First-principles data

| Formula | Space group | Theory | Shear modulus [GPa] | Young's modulus [GPa] | experiment |
|---|---|---|---|---|---|
| VCo₃Be₂ | Cmcm, no. 63 | r²SCAN | 123 | 305 | - |
| LaFeSi2 | Cmcm | r²SCAN | 68 | 165 | - |
| SrP | P6̄2m, no. 189 | r2SCAN+rVV10 | 30 | 75 | - |
| MnCoB₂ | Pmc2₁, no. 26 | r²SCAN | 155 | 387 | - |
| Bi₆Fe₄O₁₅ | P1, no. 1 | r2SCAN+U | 27 | 70 | - |
| lithium astatide | Fm3̄m, no. 225 | r2SCAN+rVV10 | 13 | 33 | - |
| PbSnTe2 | P4/mmm | r2SCAN+rVV10 | 29 | 73 | - |
| Nb4Fe5Ge3 | C2/m | r²SCAN | 98 | 248 | - |
| PbNi₂SnO₆ | R3, no. 146 | r2SCAN+U | 78 | 204 | - |
| SrB2O3(OH)2 | P21/c | r2SCAN+rVV10 | 65 | 165 | - |
| TmScS₃ | Pnma, no. 62 | r²SCAN | 40 | 102 | - |
| strontium monoxide | P6₃/mmc, no. 194 | r²SCAN | 26 | 70 | SrO (cubic, Fm-3m): Young's modulus 143 GPa (293 K, polycrystal average from single-crystal data); SrO (rock salt, Fm-3m): shear modulus 58.72 GPa (single crystal, 300 K, Hill average from single-crystal constants, ultrasonic pulse) |
| Ca2Bi2(PO4)3Cl | P1 | r²SCAN | 33 | 84 | - |
| SrCaFe(PO₄)₂ | P1̄, no. 2 | r2SCAN+U | 38 | 99 | - |
| CuMn₃O₄ | C2/m, no. 12 | r2SCAN+U | 28 | 78 | - |
| Rb₂SCl₄ | I4/mmm, no. 139 | r2SCAN+rVV10 | 9 | 21 | - |
| TeO2 | I-42d | r2SCAN+D4 | 35 | 87 | TeO2 (P41212): Young's modulus 45 GPa; TeO2 (paratellurite, P41212): shear modulus 20.4 GPa (298 K, isotropic average) |
| V₃₃Cr₃B₁₆As₆ | I4, no. 79 | r²SCAN | 187.8 | 449 | - |
| ZrSbN₃ | R3c, no. 161 | r²SCAN | 93.5 | 241 | - |
| TiWC₂ | P6₃/mmc, no. 194 | r²SCAN | 242.7 | 585 | - |
| CuMg3O4 | Cmmm | r2SCAN+U | 108 | 266 | - |
| HfNbMn₃Al | P6₃mc, no. 186 | r²SCAN | 92 | 210 | - |
| La₃Mn₂N₆ | I4/mmm, no. 139 | r²SCAN | 77 | 200 | - |
| La3RuIn | Pnma | r²SCAN | 16 | 42 | - |
| Nb₄Fe₃CoSb₄ | P4̄3m, no. 215 | r²SCAN | 84 | 217 | - |
| Ni(SCN)2 | C2/m | r2SCAN+rVV10 | 16 | 42 | - |
| Na4Li2ZrTi3Te9 | P3m1 | r²SCAN | 18 | 45 | - |
| HgMn₄Te₄ | I4/mmm, no. 139 | r2SCAN+rVV10 | 12 | 29 | - |
| Y₃ScP₄ | R3̄m, no. 166 | r²SCAN | 65 | 157 | - |
| Ca₂W₂O₇ | I4₁/a, no. 88 | r2SCAN+U | 93 | 232 | - |
| Cr₃WO₆ | R3, no. 146 | r2SCAN+U | 97 | 254 | - |
| Co₃Ni | Pm3̄m, no. 221 | r²SCAN | 86 | 228 | - |